Compound & System & Functional & Remark & ¹⁷O QCC (C_Q) [MHz] \\
\hline
InGaZnO4 (amorphous, quench rate = 270 K/ps) & O atom (bonded to 1 In, 2 Ga and 1 Zn; 2.62 Å from the defect) at an O vacancy holding one H (charge +1; as H on metal; the missing O was bonded to 2 In and 1 Ga; nearest metals Ga at 1.9 Å, In at 2.3 Å, In at 2.6 Å, Zn at 2.8 Å and In at 3.1 Å) & HSE06 on r2SCAN geometries & such values missed their lab check; a learned potential made the glass & 3.05 \\